{"compound": "bare Cu(111)", "system": "surface Cu atom (bonded to 9 Cu, and to Sb of the adsorbate; level with the adsorbate-free surface's top heavy atom; one of 3 alike) beside reacted SbI3 (split into Sb (on Cu) and 3 × I (on Cu)), coverage 1.14 per nm²", "method": "PBEsol ΔSCF on r²SCAN+rVV10 geometries", "remark": "its lab check passed, but had no case like this; other products may be lower", "Cu 2p3/2 core-level binding energy relative to E_F (calibrated against one experimental peak) [eV]": 932.90, "Cu 2p3/2 relative binding energy (substrate line set to zero) [eV]": 0.09}